Simulation summary

According to HSE06-D3//r²SCAN+rVV10, AlEt3 adsorbed on bare amorphous InGaZnO4 (coverage 0.86 per nm², reacted: split into AlC4H10 (on O) and C2H5 (on Ga), 1 Al-C bond opened) (remark: not checked against measurements; one small patch, and a learned potential made the glass; counts from the monomer, though the vapour can be largely dimers; other products may be lower) has a reactive adsorption energy from the gas (negative if exothermic) of -4.34 eV.
According to r²SCAN+rVV10//rev-vdW-DF2, the reaction CH2NH* → CH2N* + H* on Si-terminated tetragonal MoSi2(112) (remark: not checked against measurements) has a ΔE of reaction with adsorbates at infinite separation of -0.17 eV.
According to rev-vdW-DF2, CH₃NCH₂ adsorbed on the Al/Co-terminated CoAl(110) surface has a nearest surface Co distance from adsorbate C of 2.02 Å, a nearest surface Al distance from adsorbate C of 2.47 Å, a nearest surface Co distance from adsorbate H of 1.62 Å, a nearest surface Al distance from adsorbate N of 1.97 Å, a nearest surface Co distance from adsorbate N of 1.99 Å and a longest C–H bond in the adsorbed species of 1.24 Å.
At the r²SCAN+rVV10 level, a free-standing (111) film of 5 cation layers cut from polar orthorhombic (Pca21) ZrO2 (polar axis c, with 6 H2O taken up on each face per 46 Å² cell) (remark: not checked against measurements) shows a vertical distance from cation layer 1 to cation layer 2, counted from the surface with positive bound charge of 2.991 Å, a vertical distance from cation layer 2 to cation layer 3, counted from the surface with positive bound charge of 2.988 Å, a vertical distance from cation layer 3 to cation layer 4, counted from the surface with positive bound charge of 2.985 Å and a vertical distance from cation layer 4 to cation layer 5, counted from the surface with positive bound charge of 2.975 Å.
At the RPBE level, trivalent Si center back-bonded to two N atoms and one O atom near the Si(001)/Si₄O₅N₂ interface (1.9 Å into the amorphous Si4O5N2 from interface 1, total charge 0, reaction: Si-H + H2O → Si-OH + H2) (remark: one path at one site in one model; not checked against measurements) shows a relative energy of the initial configuration (zero: neutral passivated defect alone + gaseous H₂O) of -0.01 eV, an ETS − [E(neutral passivated site) + E(H₂O, gas)] of 1.94 eV and an EFS relative to isolated neutral passivated site + H₂O(g) of -0.41 eV.
At the r2SCAN level, a freestanding 0.69 nm thick membrane with (100) surface orientation, made of ZrN in No. 225 (3 atomic layers, 300 K, current along [011]) (remark: not checked against measurements) shows a ballistic conductance divided by width (Gb/W) of 8.66 G₀/nm, a specific ballistic conductance Gb/A of 0.977 ×10¹⁵ S/m², a ballistic conductance per unit area relative to bulk of 0.866 and a σ/σ_bulk in the constant relaxation time approximation with τ = τ_bulk of 0.770.
According to DD-r²SCAN, Os on Si's site in α-quartz SiO2 in P3221 (net spin 0 μB at charge 0 and 1 μB at charge -1, in a metastable form at charge -1) (remark: the spin is unsure; a lower electronic state was found) has a generalised configuration coordinate offset ΔQ between the 0 and -1 charge states of 6.13 amu^½ Å and a largest shift in atomic position between the relaxed 0 and -1 charge states of 0.57 Å.
At the r²SCAN+rVV10 level, RuO4 adsorbed on a full inhibitor layer of butanethiol (bound by BuSH → C4H9S* + ½ H2; 5.7 per nm²) on clean Ru(0001) surface (1.57 nm² cell) (remark: not checked against measurements; it binds more strongly between the inhibitors; the adsorbed precursor is ionized, so this holds only at about one per cell) shows an adsorption energy for molecular (undissociated) adsorption, negative if favourable of -1.23 eV.
At the LC-ωPBE-D3(BJ)/SMD//B3LYP-D4 level, the breaking of the Si-N bond by HF₂⁻(aq) in SiN_x modeled as the cluster Si(NH₂)₃-NHSi(NH₂)₃ (3 further explicit waters, etchant at 1 mol/L, associative path) (remark: this method missed its lab check; in ωB97M-V/SMD it lies below a neighboring minimum, so is no barrier from that side) shows a ΔG(separated reactants → TS2) at 25 °C (H transfer) of 17.9 kJ/mol.
According to PBE0-D3(BJ), gaseous IrCl3 has a d(Ir-Cl), centre to ligand of 2.174 Å, an IAO partial charge of the central Ir atom of 0.77 e and a QTAIM charge on the central Ir of 0.97 e.
According to r²SCAN-D4//rev-vdW-DF2, SiBr₄ (solid) (molecular crystal, space group Pa-3, 8 formula units per primitive cell) (remark: the same calculation in rev-vdW-DF2 missed its lab check on differences between like compounds) has an electronic sublimation energy (no vibrational corrections) of 52.8 kJ/mol, a subl. enthalpy (298 K) of 47.9 kJ/mol and a D4 dispersion contribution to the static sublimation energy of 35.7 kJ/mol.
At the ωB97M-V/SMD//B3LYP-D4 level, the HF-promoted aqueous-phase hydrolysis of the Ge-Si linkage in the Ge(SiH₃)(OH)₂-SiH₃ cluster representing SiGe (3 further explicit waters, etchant at 1 mol/L, direct path with no adduct) (remark: this method missed its lab check) shows an Eel(reactant complex) − Eel(separated reactants) of -46.5 kJ/mol, an electronic energy of the transition state relative to the separated reactants (Ge-O forms, Ge-Si breaks and H transfer) of 107.1 kJ/mol and a relative electronic energy of the product complex (separated reactants set to zero) of -55.0 kJ/mol.
At the transition-state theory on rev-vdW-DF2//r²SCAN+rVV10 (no better than guessing on published processes) level, the initial uptake of MoF6 after the inhibitor butanethiol (100 Pa; a full layer wherever it stays) on uncovered TiN(100) vs. amorphous Si₃N₄ functionalized with NH₂ at 4.3/nm² and NH at 4.3/nm² (precursor at 10 Pa) (remark: this method missed its lab check on sticking probabilities; first steps on ideal surfaces, not a film's selectivity; one patch of a glass that a learned potential made; the limits are for a further step that takes 1 s or no time; the slab has a lower form; this approach missed its lab check on selectivity; uptake on TiN(100) is rough) shows a lower limit of log10 of the uptake rate on TiN(100) over that on Si₃N₄ at 400 °C of -12.0, a lower limit of log10 of the uptake rate on TiN(100) over that on Si₃N₄ at 550 °C of -12.1, an upper limit of the common logarithm of the ratio of the uptake rate on the (100) surface of TiN to that on Si₃N₄ at 400 °C of -11.0 and an upper limit of the common logarithm of the ratio of the uptake rate on the (100) surface of TiN to that on Si₃N₄ at 550 °C of -8.6.
According to DD-PBE0 on r²SCAN+rVV10 geometries, (Y, F) co-substituted perovskite CaTiO₃ (1 Y on Ti sites and 1 F on O sites per 8 formula units) (lowest arrangement found, stress-free, space group P1) (remark: not checked against measurements) has a calculated band gap of 4.23 eV.
At the a collision-limit estimate on CCSD(T)//PBE0-D3(BJ) level, the gas-phase reaction [LaCl3]2 → 2 LaCl3 (remark: not checked against measurements) shows a log10 of the upper-bound first-order rate constant (s⁻¹) in the high-pressure limit at 200 °C of -3.6, a log10 of the upper-bound first-order rate constant (s⁻¹) in the high-pressure limit at 300 °C of 0.4 and a log10 of the upper-bound first-order rate constant (s⁻¹) in the high-pressure limit at 400 °C of 3.2.
At the RPBE on rescaled r²SCAN geometries level, H bound to a monovacancy in Hf in No. 194 (H next to 3 Hf, including the vacancy's formation, H taken from H2 gas) (remark: not checked against measurements) shows a dissolution energy neglecting zero-point vibrations of 1.61 eV and a solution energy including r2SCAN zero-point energy of 1.68 eV.
At the r²SCAN+rVV10 level, rock-salt AlN co-doped with 4.17 at.% Li and 4.17 at.% V (cation basis) (stress-free, one quasi-random Al44Li2V2N48 cell) (remark: the same calculation in HSE06 missed its lab check) shows a calculated band gap (counting any defect levels) of 0.74 eV.
According to harmonic transition-state theory on RPBE//rev-vdW-DF2, CH₃C(CH₂)CH₂_ads → TMM_ads + H_ads on the (111) face of Cu (tmm: trimethylenemethane) has a log10 k_fwd (s⁻¹) at 200 °C of 0.7, a log10 k_fwd (s⁻¹) at 300 °C of 2.7, a log10 k_fwd (s⁻¹) at 400 °C of 4.2 and a 300 °C reverse rate constant per site at unit coverages, log10(k/s⁻¹) of 7.4.
According to r²SCAN-D4/SMD//B3LYP-D4, the aqueous [Si(OH)(BH₃)(SiH₃)₂]⁻ → [Si(OH)(BH₃)(SiH₃)(OSiH₃)]⁻ conversion by CH₃C(O)OOH with release of CH₃COOH (undissociated molecules at 1 mol/L in pure water, no explicit solvent) (remark: checked against only a few measurements) has a Gibbs free energy of reaction at 25 °C of -502.3 kJ/mol.
According to LAK on r²SCAN geometries, an In atom (bonded to 6 O; 3.59 Å from the defect) at an O vacancy holding two H (charge 0; as two H on metals; the missing O was bonded to 3 In and 1 Ga; nearest metals Ga at 1.9 Å, In at 2.3 Å, In at 2.6 Å, In at 2.6 Å and Ga at 3.3 Å) in amorphous oxide with a metal composition of In:Ga:Zn = 2:1:2 (remark: such values missed their lab check, which had only other elements; a learned potential made the glass; the sign means little, as η is near 1) has a QCC C_Q for In-115 of 117 MHz.
At the ωB97X-D3(BJ) level, gaseous Rh(OAc)⁺ (doublet, cation of: (acetato)rhodium) shows a central atom–ligand distance d(Rh–O) of 1.965 Å and an O–Rh–O interatomic angle of 66 °.
According to HSE06 on r²SCAN geometries, an O atom (bonded to 2 In, 1 Ga and 1 Zn; 3.76 Å from the defect) at interstitial H (charge -1; as H on metal; nearest metals Ga at 1.6 Å, In at 2.1 Å, Ga at 2.9 Å, Ga at 3.3 Å and Ga at 3.7 Å) in amorphous In-Ga-Zn oxide (In:Ga:Zn = 2:1:1) (remark: such values missed their lab check; a learned potential made the glass; usually not the lowest form at this charge; includes a lasting rearrangement of the glass) has a nuclear quadrupole coupling constant C_Q of ¹⁷O of -2.14 MHz.
At the transition-state theory on HSE06-D3(BJ)//r²SCAN+rVV10 level, the reaction O-H* + butanal → O-(butanal·H)* on OH-terminated a-WO₃ (4.1 OH/nm²) as a model for tungsten native oxide (1.46 nm² cell, gas at 10 Pa) (remark: r2SCAN+rVV10 missed its lab check on sticking probabilities; one patch of a glass that a learned potential made) shows an Arrhenius activation energy of the reaction from the adsorbed state at 250 °C of 0.43 eV, a decadic logarithm of the rate coefficient in s⁻¹ for reaction out of the adsorbed state at 250 °C of 7.6, a log10(k_−1/s⁻¹) for the reverse step at 250 °C of 10.9 and a log10 of the forward rate per site in s⁻¹ at 250 °C, ignoring the reverse reaction of 3.1.
According to r²SCAN+rVV10, the etch step (*Si)SiF3 + F(g) → *Si• + SiF4(g) (F• breaking the last Si-Si back bond; once the site has reacted with 2 F2; Ge in place of one of the site's Si neighbours) on Si(100)(2×1)-F, one F atop each dimer atom (1.18 nm² cell) (remark: this method missed its lab check on barriers; its electronic state is in doubt; no saddle was found; semilocal DFT tends to lower or remove radicals' barriers) has a maximum energy climb along the path through desorption, from any state to a later one of 0.53 eV.